crystal, space group, theory, result
rhombohedral TiZr₄Hf₃N₈, R3̄m, r²SCAN, magnitude of the Ti quadrupole coupling constant 0.513 MHz; maximum titanium nuclear quadrupole resonance (NQR) frequency 0.110 MHz
La2MgPd4P3, P-4m2, r²SCAN, magnitude of the Mg quadrupole coupling constant 0.689 MHz; maximum magnesium nuclear quadrupole resonance (NQR) frequency 0.207 MHz
AgCd3Zr3F20, P63/m, r²SCAN, magnitude of the Zr quadrupole coupling constant 13.9 MHz; maximum zirconium nuclear quadrupole resonance (NQR) frequency 4.12 MHz
orthorhombic NiVB, Cmcm, r²SCAN, magnitude of the Ni quadrupole coupling constant 5.26 MHz; maximum nickel nuclear quadrupole resonance (NQR) frequency 2.63 MHz; principal component of the electric field gradient at the boron site 0.08 ×10²¹ V/m²; asymmetry parameter η of the B EFG tensor 0.52; magnitude of the B quadrupole coupling constant 0.081 MHz; maximum boron nuclear quadrupole resonance (NQR) frequency 0.042 MHz
monoclinic C₆H₁₁NO, C2/c, r2SCAN+rVV10, magnitude of the N quadrupole coupling constant 3.44 MHz; maximum nitrogen nuclear quadrupole resonance (NQR) frequency 2.95 MHz
SrAlP, Pnma, r²SCAN, magnitude of the Al quadrupole coupling constant 8.40 MHz; maximum aluminum nuclear quadrupole resonance (NQR) frequency 2.50 MHz; principal component of the electric field gradient at the phosphorus site 5.38 ×10²¹ V/m²; asymmetry parameter η of the P EFG tensor 0.11
monoclinic Y₆Sb₂Te₃S, C2/m, r2SCAN+rVV10, magnitude of the S quadrupole coupling constant 3.00 MHz; maximum sulfur nuclear quadrupole resonance (NQR) frequency 1.57 MHz
tetragonal Ga₂CuPtLa, P4/nmm, r²SCAN, magnitude of the Cu quadrupole coupling constant 10.9 MHz; maximum copper nuclear quadrupole resonance (NQR) frequency 5.46 MHz
ZrTiIn2, P4/mmm, r²SCAN, magnitude of the Ti quadrupole coupling constant 13.9 MHz; maximum titanium nuclear quadrupole resonance (NQR) frequency 2.96 MHz; principal component of the electric field gradient at the indium site -14.1 ×10²¹ V/m²; asymmetry parameter η of the In EFG tensor 0.26; magnitude of the In quadrupole coupling constant 263 MHz; maximum indium nuclear quadrupole resonance (NQR) frequency 43.6 MHz
trigonal SnCoNiF₆, P312, r2SCAN+U, magnitude of the Co quadrupole coupling constant 98.0 MHz; maximum cobalt nuclear quadrupole resonance (NQR) frequency 21.0 MHz; principal component of the electric field gradient at the tin site -2.34 ×10²¹ V/m²; asymmetry parameter η of the Sn EFG tensor 0.00; principal component of the electric field gradient at the fluorine site -6.89 ×10²¹ V/m²; asymmetry parameter η of the F EFG tensor 0.21
tetragonal NbRbCs₂Te₄, I4̄2m, r2SCAN+rVV10, magnitude of the Rb quadrupole coupling constant 18.2 MHz; maximum rubidium nuclear quadrupole resonance (NQR) frequency 9.11 MHz; principal component of the electric field gradient at the niobium site 0.156 ×10²¹ V/m²; asymmetry parameter η of the Nb EFG tensor 0.00; magnitude of the Nb quadrupole coupling constant 1.21 MHz; maximum niobium nuclear quadrupole resonance (NQR) frequency 0.201 MHz
orthorhombic InNb₂Ta, Cmmm, r²SCAN, magnitude of the Nb quadrupole coupling constant 38.1 MHz; maximum niobium nuclear quadrupole resonance (NQR) frequency 6.08 MHz; principal component of the electric field gradient at the indium site -12.0 ×10²¹ V/m²; asymmetry parameter η of the In EFG tensor 0.05; magnitude of the In quadrupole coupling constant 224 MHz; maximum indium nuclear quadrupole resonance (NQR) frequency 37.3 MHz
monoclinic Bi₂InPd₇Sb₂, C2/m, r²SCAN, magnitude of the Sb quadrupole coupling constant 216 MHz; maximum antimony nuclear quadrupole resonance (NQR) frequency 64.7 MHz
VRu3, P63/mmc, r²SCAN, magnitude of the Ru quadrupole coupling constant 13.7 MHz; maximum ruthenium nuclear quadrupole resonance (NQR) frequency 3.81 MHz
orthorhombic Cs₅OBrCl₂, Immm, r2SCAN+rVV10, magnitude of the Br quadrupole coupling constant 18.1 MHz; maximum bromine nuclear quadrupole resonance (NQR) frequency 9.13 MHz; principal component of the electric field gradient at the chlorine site -1.40 ×10²¹ V/m²; asymmetry parameter η of the Cl EFG tensor 0.64; magnitude of the Cl quadrupole coupling constant 2.76 MHz; maximum chlorine nuclear quadrupole resonance (NQR) frequency 1.47 MHz
monoclinic AlCoSc₃, C2/m, r²SCAN, magnitude of the Al quadrupole coupling constant 4.79 MHz; maximum aluminum nuclear quadrupole resonance (NQR) frequency 1.35 MHz
orthorhombic Bi₂Pd₃Sb, Cmcm, r²SCAN, magnitude of the Sb quadrupole coupling constant 42.5 MHz; maximum antimony nuclear quadrupole resonance (NQR) frequency 12.6 MHz
rhombohedral In₂ZnAu₄Ca, R3̄m, r²SCAN, magnitude of the Zn quadrupole coupling constant 8.54 MHz; maximum zinc nuclear quadrupole resonance (NQR) frequency 2.56 MHz; principal component of the electric field gradient at the indium site 7.39 ×10²¹ V/m²; asymmetry parameter η of the In EFG tensor 0.00; magnitude of the In quadrupole coupling constant 138 MHz; maximum indium nuclear quadrupole resonance (NQR) frequency 23.0 MHz
EuZnH4, Pnma, r²SCAN, magnitude of the Zn quadrupole coupling constant 9.33 MHz; maximum zinc nuclear quadrupole resonance (NQR) frequency 2.78 MHz
tetragonal BiPd₉Ca₂, P4/mmm, r²SCAN, magnitude of the Bi quadrupole coupling constant 64.6 MHz; maximum bismuth nuclear quadrupole resonance (NQR) frequency 10.8 MHz
trigonal ThInKBr₆, P3̄1c, r2SCAN+rVV10, magnitude of the In quadrupole coupling constant 31.5 MHz; maximum indium nuclear quadrupole resonance (NQR) frequency 5.25 MHz; principal component of the electric field gradient at the thorium site 5.72 ×10²¹ V/m²; asymmetry parameter η of the Th EFG tensor 0.00; magnitude of the Th quadrupole coupling constant 430 MHz; maximum thorium nuclear quadrupole resonance (NQR) frequency 129 MHz
monoclinic Zn₂Au₅Cu₂, C2/m, r²SCAN, magnitude of the Zn quadrupole coupling constant 8.38 MHz; maximum zinc nuclear quadrupole resonance (NQR) frequency 2.51 MHz
orthorhombic MgNaK₂Br₅, Cmc2₁, r2SCAN+rVV10, magnitude of the Mg quadrupole coupling constant 3.12 MHz; maximum magnesium nuclear quadrupole resonance (NQR) frequency 0.925 MHz
Ni5GeAs2, Immm, r²SCAN, magnitude of the As quadrupole coupling constant 79.2 MHz; maximum arsenic nuclear quadrupole resonance (NQR) frequency 40.5 MHz